DFT results

With DD-PBE0 + transition-state theory with r2SCAN prefactors, we obtain for interstitial H in amorphous In-Ga-Zn oxide (In:Ga:Zn = 1:3:6) (mean over sites) (remark: a learned potential made the glass; not checked against measurements; in r2SCAN it would probably ionise first at some sites) a log₁₀ Γ (Γ in s⁻¹), minimum-barrier H hop between metal sites, charge -1, T = 100 °C of 2.6, a log₁₀ Γ (Γ in s⁻¹), minimum-barrier H hop between metal sites, charge -1, T = 250 °C of 5.6 and a log₁₀ Γ (Γ in s⁻¹), minimum-barrier H hop between metal sites, charge -1, T = 400 °C of 7.3.